Calculated properties

Crystal; Theory; Remark; Result
amorphous B2O3-Na2O-SiO2-GeO2 (molar ratio 26.8:18.1:31.9:23.2); r2SCAN with HSE06's shift; a learned potential made the glass; "theoretical optical band gap (Tauc) 5.61 eV; RI at 633 nm 1.517"
amorphous Si0.67B0.19Al0.08Ca0.06O0.64N0.78; r2SCAN with HSE06's shift; a learned potential made the glass; "theoretical optical band gap (Tauc) 4.83 eV; RI at 633 nm 1.799"
amorphous H44C36O10Si10 (density 2.088 g/cm³); r2SCAN with HSE06's shift; "a learned potential made the glass; this method failed a lab check: refractive index"; RI at 633 nm 1.882
amorphous Ga0.81In0.1Zn0.09O1.455; r2SCAN; a learned potential made the glass; low-frequency dielectric constant 11.5
amorphous Si80B15Ca5 oxide; r2SCAN+rVV10; a learned potential made the glass; "mass density 2.287 g/cm3; Young modulus 61.4 GPa; average cation coordination 3.94; mean bond distance 1.645 Å; energy of formation -2.92 eV/atom"
amorphous SiO2-B2O3 (molar ratio 81.7:18.3); r2SCAN; a learned potential made the glass; low-frequency dielectric constant 3.66
amorphous B0.3N0.25H0.45 (density 1.892 g/cm³); r2SCAN with HSE06's shift; "a learned potential made the glass; this method failed a lab check: refractive index"; RI at 633 nm 1.964
amorphous ZnO-WO3-SiO2-GeO2 (molar ratio 50:20:18:12); r2SCAN with HSE06's shift; a learned potential made the glass; "theoretical optical band gap (Tauc) 4.39 eV; RI at 633 nm 1.832"
amorphous B0.2C0.27N0.18H0.35 (density 2.820 g/cm³); r2SCAN+rVV10; a learned potential made the glass; "Young modulus 450 GPa; CN_avg 3.86; mean bond distance 1.516 Å; energy of formation 0.0514 eV/atom; hydrostatic stress (compression positive) 45 GPa"
amorphous C52N28Si20 at 2.853 g/cm³; r2SCAN+rVV10; a learned potential made the glass; "Young modulus 296 GPa; CN_avg 3.28; mean bond distance 1.596 Å; energy of formation -0.0714 eV/atom; hydrostatic stress (compression positive) 4.5 GPa"
amorphous Al2O3-MgO-Ta2O5 (molar ratio 36.4:45:18.6); r2SCAN; a learned potential made the glass; ΔE_f -3.027 eV/atom
amorphous Ge38Te34In16Se12; r2SCAN with HSE06's shift; "a learned potential made the glass; this method failed a lab check: Tauc gap, between like materials"; theoretical optical band gap (Tauc) 0.360 eV
amorphous Se53.3S28.7Si18; r2SCAN+D3; a learned potential made the glass; theoretical electronic gap not counting tail states 2.00 eV
amorphous As10Se60Te30; r2SCAN; a learned potential made the glass; low-frequency dielectric constant 19.7
amorphous C65B25N10 (density 2.802 g/cm³); r2SCAN+rVV10; a learned potential made the glass; "Young modulus 445 GPa; CN_avg 3.55; mean bond distance 1.531 Å; energy of formation 0.292 eV/atom; hydrostatic stress (compression positive) 9.2 GPa"
amorphous S30Te26Ge23Sb21; r2SCAN with HSE06's shift; "a learned potential made the glass; this method failed a lab check: Tauc gap, between like materials"; theoretical optical band gap (Tauc) 0.803 eV
amorphous C66B34 (density 2.777 g/cm³); r2SCAN+rVV10; a learned potential made the glass; "Young modulus 464 GPa; CN_avg 3.99; mean bond distance 1.589 Å; energy of formation 0.474 eV/atom; hydrostatic stress (compression positive) 8.8 GPa"
amorphous Si0.63Al0.37ON0.54; r2SCAN+rVV10; a learned potential made the glass; "mass density 2.823 g/cm3; Young modulus 150 GPa; average cation coordination 4.10; mean bond distance 1.737 Å; energy of formation -2.30 eV/atom"
amorphous S44Te32Ge18Si6; r2SCAN with HSE06's shift; "a learned potential made the glass; this method failed a lab check: Tauc gap, between like materials"; theoretical optical band gap (Tauc) 0.901 eV
amorphous SiO2-Li2O-B2O3 (molar ratio 67.5:21.9:10.6); r2SCAN; a learned potential made the glass; low-frequency dielectric constant 5.13
amorphous Al2O3-doped SiO2 (2.6 mol% Al2O3); HSE06; a learned potential made the glass; theoretical bandgap energy with band tails included 6.45 eV
amorphous Ta2O5-Bi2O3-TiO2 (molar ratio 43.1:29.3:27.6); r2SCAN with HSE06's shift; a learned potential made the glass; "theoretical optical band gap (Tauc) 4.00 eV; RI at 633 nm 2.281"
amorphous Si50B22Y18Al10 oxide; r2SCAN with HSE06's shift; a learned potential made the glass; "theoretical optical band gap (Tauc) 6.62 eV; RI at 633 nm 1.585"
amorphous Nb2O5-HfO2-La2O3-TiO2 (molar ratio 28.6:42.9:14.3:14.3); r2SCAN with HSE06's shift; a learned potential made the glass; "theoretical optical band gap (Tauc) 4.38 eV; RI at 633 nm 2.147"
amorphous Si0.94Y0.06O1.09N0.59; r2SCAN with HSE06's shift; a learned potential made the glass; "theoretical optical band gap (Tauc) 5.15 eV; RI at 633 nm 1.703"
amorphous Si0.65Mg0.35ON0.43; r2SCAN; a learned potential made the glass; low-frequency dielectric constant 7.67
Fe75B10Co10Ni5 glass; r2SCAN; a learned potential made the glass; "mass density 7.661 g/cm3; CN_avg 12.4; mean bond distance 2.526 Å; energy of formation 0.0695 eV/atom"
amorphous TiO2-PbO-Nb2O5 (molar ratio 74.3:20.9:4.7); r2SCAN with HSE06's shift; a learned potential made the glass; "theoretical optical band gap (Tauc) 3.77 eV; RI at 633 nm 2.401"
amorphous La2O3-TiO2-ZrO2-HfO2 (molar ratio 15.6:28.9:28.9:26.6); r2SCAN with HSE06's shift; a learned potential made the glass; "theoretical optical band gap (Tauc) 4.45 eV; RI at 633 nm 2.148"
Ca70Zr22Mg8 glass; r2SCAN; a learned potential made the glass; "mass density 2.237 g/cm3; CN_avg 12.3; mean bond distance 3.729 Å; energy of formation 0.154 eV/atom"
amorphous La2O3-TiO2-ZrO2 (molar ratio 53.8:27.7:18.5); r2SCAN+rVV10; a learned potential made the glass; "mass density 5.870 g/cm3; Young modulus 89.1 GPa; average cation coordination 6.48; mean bond distance 2.364 Å; energy of formation -3.67 eV/atom"
amorphous Ga20Ge50S30; r2SCAN+rVV10; a learned potential made the glass; "mass density 4.403 g/cm3; Young modulus 70.7 GPa; CN_avg 3.58; mean bond distance 2.412 Å; energy of formation -0.177 eV/atom"